initially bare diamond(100), with symmetric dimers (2×1), after adsorbing 1.0 HF per nm², surface area of 1.01 nm² per cell | r²SCAN+rVV10 (remark: r2SCAN+rVV10's magnetism here may be an artefact; this method missed its lab check on level shifts) | E_vac(modified) − E_vac(unmodified), each relative to the potential deep in the slab -0.05 eV
Cl-adsorbed Si(111) (θ = 7.8 Cl/nm², clean starting surface: 2×2 with adatoms and rest atoms), surface area of 1.53 nm² per cell | HSE06//r²SCAN+rVV10 (remark: a rebuilt layer, which a real surface needn't reach; r2SCAN+rVV10 missed its lab check on level shifts) | E_vac(modified) − E_vac(unmodified), each relative to the potential deep in the slab 0.98 eV
H-terminated Ge(110) (one H per top Ge) with 4.4 O per nm² adsorbed, surface area of 1.36 nm² per cell | RPBE//r²SCAN+rVV10 (remark: r2SCAN+rVV10 missed its lab check on level shifts) | E_vac(modified) − E_vac(unmodified), each relative to the potential deep in the slab 0.75 eV
initially bare rutile-phase TiO₂(110) with O replaced by Br (2 Br per O) at an areal density of 5.2 O nm⁻², surface area of 1.15 nm² per cell | rev-vdW-DF2//r²SCAN+rVV10 (remark: a rebuilt layer, which a real surface needn't reach; sensitive to the slab's thickness) | E_vac(modified) − E_vac(unmodified), each relative to the potential deep in the slab 0.77 eV
(0001) surface of GaN with an F : top-Ga ratio of 3 : 4, loaded with 1.9 HF/nm², surface area of 1.05 nm² per cell | RPBE//r²SCAN+rVV10 (remark: a rebuilt layer, which a real surface needn't reach; the polar slab has an unscreened field) | E_vac(modified) − E_vac(unmodified), each relative to the potential deep in the slab -0.73 eV
rearranged form of bare monoclinic ZrO2(001), after replacing 11.2 O per nm² by S, surface area of 1.07 nm² per cell | RPBE//r²SCAN+rVV10 (remark: a rebuilt layer, which a real surface needn't reach) | E_vac(modified) − E_vac(unmodified), each relative to the potential deep in the slab 0.51 eV
Si₀.₅Ge₀.₅(100)-(2×1) with one H per dimer atom, after adsorption of 4.9 HCl per nm², surface area of 1.23 nm² per cell | HSE06//r²SCAN+rVV10 (remark: a rebuilt layer, which a real surface needn't reach; one random arrangement of the alloy; r2SCAN+rVV10 missed its lab check on level shifts) | E_vac(modified) − E_vac(unmodified), each relative to the potential deep in the slab 0.57 eV
initially clean rutile GeO₂(110) with 8.4 adsorbed HCl molecules per nm², surface area of 1.07 nm² per cell | HSE06//r²SCAN+rVV10 (remark: sensitive to the slab's thickness) | E_vac(modified) − E_vac(unmodified), each relative to the potential deep in the slab 0.36 eV
a rearranged form of hydroxylated tetragonal SrTiO3(001), SrO-ended, with OH that bridge two Sr and lattice OH, after replacing 3.3 OH per nm² by Cl, 1.21 nm² cell | rev-vdW-DF2//r²SCAN+rVV10 | E_vac(modified) − E_vac(unmodified), each relative to the potential deep in the slab 2.54 eV
initially bare 4H-SiC(11-20), after adsorbing 0.9 HBr per nm², 1.07 nm² cell | RPBE//r²SCAN+rVV10 (remark: r2SCAN+rVV10 missed its lab check on level shifts) | E_vac(modified) − E_vac(unmodified), each relative to the potential deep in the slab 0.10 eV
rearranged form of amorphous Si₃N₄ with F and NH, after adsorbing 1.7 HF per nm², surface area of 1.16 nm² per cell | rev-vdW-DF2//r²SCAN+rVV10 (remark: a rebuilt layer, which a real surface needn't reach; one patch of a glass that a learned potential made) | E_vac(modified) − E_vac(unmodified), each relative to the potential deep in the slab -0.36 eV